Simulation summary

Task: estimate the PBEsol result for Fe3Ag in Pm-3m (remark: doubtful).
Answer: enthalpy of mixing ΔH_mix with respect to pure Fm-3m silver and Fm-3m iron 304.3 meV atom⁻¹